Simulation summary

Task: estimate the PBEsol+D3(BJ) result for ordered ZnTe0.25Se0.5S0.25 [P-42m].
Answer: theoretical VBM–CBM gap 1.06 eV